Computed values

Crystal; System; Method; Remark; Eigenvalue of A(²⁹Si) closest to zero [MHz]; ²⁹Si principal hyperfine coupling constant (intermediate in magnitude) [MHz]; ²⁹Si principal hyperfine coupling constant of largest magnitude [MHz]
c-Si; sulfur–gold complex (SSi–AuSi), charge 0, spin 1/2, about Cs symmetry, nucleus: Si with 4 Si at 2.36 to 2.37 Å, 3.8 Å from the atom with the most spin, mean of 2 alike; HSE06; the isotropic part lacks core polarization; -21.8; -23.6; -34.6